{"formula": "surface reaction AlH(CH₃)₂Cl* + Ti(CH₃)Cl₂* ⟶ Ti(CH₃)₂Cl₂* + AlH(CH₃)Cl* on the Al-terminated Al₃Ti(110) slab", "xc": "rev-vdW-DF2", "remark": "this method missed its lab check", "activation energy Ea (reference: reactants adsorbed separately) [eV]": 0.52}
{"formula": "interstitial O in amorphous In-Ga-Zn oxide (In:Ga:Zn = 2:1:1)", "case": "charge -1, with O bonded to In at 2.11 Å, In at 2.19 Å, In at 2.24 Å", "xc": "DFT (r2SCAN)", "remark": "a learned potential made the glass; a lower form of another sort isn't counted", "net Bader charge of that oxygen atom [e]": -0.92}
{"formula": "the reaction CH3C(C)C(C)CH3* → CH3C(C)CCH3* + C* on Ru(0001)", "xc": "r2SCAN+rVV10//rev-vdW-DF2", "remark": "not checked against measurements", "ΔE_rxn (species adsorbed separately) [eV]": 0.19}
{"formula": "single Ir atom on suspended single-layer InSe with one V_Se in the top face", "xc": "r2SCAN+rVV10", "remark": "not checked against measurements; a trap on the path costs more to leave; from below, a trap on the path costs more to leave", "energy barrier for penetration through the sheet from above, measured from the landing site [eV]": 1.46, "permeation barrier through the sheet from the lower side, relative to the adsorption site where the atom lands [eV]": 0.54}
{"formula": "BCl(AsH₃) + Cl⁺ + 2e⁻ channel in the electron ionization of gas-phase BCl₂(AsH₃)", "xc": "CCSD(T)//ωB97X-D3(BJ)", "remark": "not checked against measurements; a ligand is only loosely held, with no true bond", "0 K thermochemical limit for the reaction [eV]": 16.56}
{"formula": "amorphous Si₃N₄ with surface densities of 4.3 NH₂ and 4.3 NH per nm²", "case": "BCl3 adsorbed, slab cell with a surface area of 1.16 nm²", "xc": "transition-state theory on ωB97M-V//r2SCAN+rVV10", "remark": "not checked against measurements; includes a surface proton's move; one patch of a glass that a learned potential made; the slab has a lower form", "Arrhenius desorption activation energy of the intact molecule at 250 °C [eV]": 1.74, "log10 of the molecular desorption rate constant in s⁻¹ at 150 °C": -3.3, "log10 of the molecular desorption rate constant in s⁻¹ at 250 °C": 0.7, "log10 of the molecular desorption rate constant in s⁻¹ at 350 °C": 3.4, "log10 of the molecular desorption rate constant in s⁻¹ at 450 °C": 5.3}
{"formula": "Σ41 (540)[001] symmetric tilt grain boundary in CsCl-type IrAl", "xc": "LAK + Landauer transport", "remark": "the same calculation in r2SCAN missed its lab check on pure metals' clean boundaries; a lower structure may exist; the boundary changed form in its last relaxation; may not be converged", "RA product [fΩ m²]": 5.34, "mean electron reflection probability [%]": 60.1, "G/A (Landauer) [×10¹⁵ S/m²]": 0.1126}
{"formula": "amorphous InGaZnO4 (cooled at 3 K/ps)", "case": "Ga atom (bonded to 4 O; 3.76 Å from the defect) at an O vacancy holding one H (charge +1; as H on metal; the missing O was bonded to 2 Ga and 1 Zn; nearest metals Ga at 1.7 Å, Zn at 1.8 Å, Ga at 2.1 Å, Zn at 3.6 Å and In at 3.6 Å)", "xc": "DFT (r2SCAN)", "remark": "not checked against measurements; a learned potential made the glass; includes a lasting rearrangement of the glass; without the cell's charged background, about 0.2 eV higher per unit of positive charge; with the core hole its sign may differ", "initial-state Ga 1s core-level binding energy shift relative to the Ga average in the defect-free film [eV]": -0.18, "initial-state chemical shift of the Ga 1s XPS binding energy from the same atom's defect-free value [eV]": -0.08}
{"formula": "HCOOH on an unpassivated rutile SnO₂(110) surface", "case": "associative (non-dissociative) adsorption at 0.78 nm⁻²", "xc": "r2SCAN+rVV10", "remark": "at best metastable, as a reacted form is lower in r2SCAN+rVV10", "net QTAIM charge of the adsorbate [e]": 0.08, "vacuum energy level shift on adsorption [eV]": -0.92}
{"formula": "AlN", "sg": "P63mc", "case": "ordered alloy with In on 1 of 8 Al sites, wurtzite structure, neutral Al7InN8 cell of symmetry P3m1, in shear on (10-10) along [-12-10], other stresses relaxed", "xc": "DFT (r2SCAN)", "energy increase ΔE relative to the unsheared crystal at 21% shear strain [meV atom⁻¹]": 154.4, "energy increase ΔE relative to the unsheared crystal at 22.3% shear strain [meV atom⁻¹]": 170.9, "energy increase ΔE relative to the unsheared crystal at 24.5% shear strain [meV atom⁻¹]": 197.8, "energy increase ΔE relative to the unsheared crystal at 28% shear strain [meV atom⁻¹]": 238.0}
{"formula": "gas-phase ion-pair formation e⁻ + HfMe2 → HfMe⁺ + CH3⁻ + e⁻", "xc": "r2SCAN-D4//ωB97X-D3(BJ)", "remark": "not checked against measurements; the spin-orbit correction may lower a closed shell slightly too much", "0 K thermochemical limit for the reaction [eV]": 9.44}
{"formula": "bare cubic TaN(100), distorted", "case": "surface N atom (bonded to 4 Ta, and to Al of the adsorbate; 0.3 Å above the adsorbate-free surface's top heavy atom) beside intact adsorbed AlCl3, coverage 0.65 per nm²", "xc": "PBEsol ΔSCF on r2SCAN+rVV10 geometries", "remark": "its lab check passed, but had no case like this; the thin slab distorts; the surface is metastable, as it has a lower form; the slab is probably too thin, so it may be 0.4 eV off", "N 1s binding energy (referenced to the Fermi level, calibrated to one measured line) [eV]": 397.94, "ΔEB(N 1s) relative to the substrate line [eV]": -0.70}
{"formula": "gaseous LaMe3", "case": "name: trimethyllanthanum", "xc": "binary-encounter-Bethe (BEB) theory on Hartree-Fock orbitals with an ωB97M-V threshold", "remark": "not checked against measurements; Hartree-Fock's electronic state may differ from DFT's", "σ_ion (total, electron impact, 10 eV) [Å²]": 1.25, "σ_ion (total, electron impact, 12 eV) [Å²]": 2.59, "σ_ion (total, electron impact, 15 eV) [Å²]": 4.83, "σ_ion (total, electron impact, 20 eV) [Å²]": 8.65, "σ_ion (total, electron impact, 30 eV) [Å²]": 13.2, "σ_ion (total, electron impact, 50 eV) [Å²]": 16.6}
{"formula": "gas-phase reaction Li(OiPr) → LiH + Me2CO", "xc": "ωB97M-V", "imaginary frequency of the transition state (absolute value) [cm-1]": 219, "r‡(C···H), breaking [Å]": 2.418, "r‡(Li···O), breaking [Å]": 1.838, "forming Li-H bond length in the transition state [Å]": 1.645}
{"formula": "loss of F⁻ from gaseous CoF₂⁻ to give CoF", "xc": "ωB97M-V//ωB97X-D3(BJ)", "remark": "not checked against measurements; a ground state's spin is unsure; spin-contaminated", "energy of dissociation at 0 K [eV]": 3.86}
{"formula": "a 6-atom Pt cluster on graphene", "case": "lowest form found, unreacted with the surface", "xc": "DFT (PBEsol)", "remark": "the same calculation in r2SCAN+rVV10 missed its lab check; the program warned about an electronic state; a cluster changed between flat and heaped in this method; the flat form isn't level", "Eb/n relative to isolated gas-phase atoms (positive = bound) [eV]": 4.06}
{"formula": "an extra La atom in hydrogenated amorphous silicon nitride (SiN:H) with 20% H", "case": "charge +1, mean over cells", "xc": "r2SCAN+rVV10 on r2SCAN geometries", "remark": "not checked against measurements; the glass is a bond-switching model; a lower path may be missing; the guest binds to a flaw of the glass in some cells", "energy barrier to migrate 10 Å from the most stable site [eV]": 5.28}
{"formula": "gas-phase reaction SiH2(NMe2)2 + HF → SiH2F(NMe2) + HNMe2", "xc": "transition-state theory on ωB97M(2)//PBE0-D3(BJ)", "remark": "not checked against measurements; the barrier from the reactants' complex may be much higher", "common logarithm of the pseudo-unimolecular rate constant in s⁻¹ at 200 °C with the co-reactant at 100 Pa": 1.5, "common logarithm of the pseudo-unimolecular rate constant in s⁻¹ at 300 °C with the co-reactant at 100 Pa": 1.6, "common logarithm of the pseudo-unimolecular rate constant in s⁻¹ at 400 °C with the co-reactant at 100 Pa": 1.7}
{"formula": "gas-phase reaction Co(iPrCp)2 → Co(iPrCp) + iPrCp", "xc": "r2SCAN-D4//PBE0-D3(BJ)", "remark": "not checked against measurements; a ground state's spin is unsure", "BDE_298 [kJ mol⁻¹]": 392.6}
{"formula": "amorphous WO3 with 4.1 OH per nm² (a model of tungsten's native oxide)", "case": "reaction C4H9S* + H2O → BuSH + OH* at a full inhibitor layer of butanethiol (bound by BuSH + OH* → C4H9S* + H2O; 4.1 per nm²), 1.46 nm² cell", "xc": "optB88-vdW//r2SCAN+rVV10", "remark": "r2SCAN+rVV10 missed its lab check on layers' densities and losses; one patch of a glass that a learned potential made", "reaction energy from the separated reactants to the adsorbed products [eV]": -0.62, "reaction energy from the separated reactants to the separated products [eV]": 0.16, "by-product desorption energy [eV]": 0.78}
{"formula": "beta-Ga2O3", "sg": "C2/m", "case": "Cl on O's site, on the 4i site with 3 Ga neighbours at a mean 1.91 Å", "xc": "DFT (r2SCAN)", "nearest-neighbour distance dNN of Cl (neighbour: Ga), charge +1 [Å]": 2.32, "off-center displacement of Cl (charge state +1) [Å]": 0.38}
{"formula": "a-HfO₂ with a surface OH coverage of 6.7 per nm²", "case": "reaction O-H* + Hf(OtBu)4 → O-Hf(OtBu)3* + tBuOH (Hf(OtBu)4 = tetrakis(tert-butoxo)hafnium) at a full inhibitor layer of butylphosphonic acid (bound by BuPO3H2 + OH* → PC4H10O3* + H2O; 3.3 per nm²), cell footprint 1.19 nm², gas pressure set to 10 Pa", "xc": "transition-state theory on rev-vdW-DF2//r2SCAN+rVV10", "remark": "not checked against measurements; crowded by its periodic images; from a constrained structure, not a true saddle; one patch of a glass that a learned potential made; other bonds change too; the final products' energy is unknown; with estimated vibrations", "log10(r_net / s⁻¹) per site at 150 °C, competing reactions neglected": -85.3, "log10(r_net / s⁻¹) per site at 250 °C, competing reactions neglected": -70.6, "log10(r_net / s⁻¹) per site at 350 °C, competing reactions neglected": -60.6}
{"formula": "Si(100) (2×1) reconstructed surface with every dimer atom capped by one H", "case": "reaction Si-H* + Ru(C6H6)(chd) → Si-Ru(chd)(C6H6·H)* (Ru(C6H6)(chd) = (benzene)(1,3-cyclohexadiene)ruthenium), slab cell with a surface area of 1.18 nm²", "xc": "optB88-vdW//r2SCAN+rVV10", "remark": "r2SCAN+rVV10 missed its lab check on barriers; a higher saddle may lie on the way; a lower path may exist; an unconfirmed saddle", "activation energy Ea referenced to the adsorbed state [eV]": 0.87, "ETS relative to the separated reactants [eV]": 0.13}
{"formula": "dissociative electron attachment to gas-phase AlCl(NH₂)₂ forming NH₂⁻ and AlCl(NH₂)", "xc": "CCSD(T)//ωB97X-D3(BJ)", "remark": "not checked against measurements", "0 K thermochemical limit for the reaction [eV]": 3.88}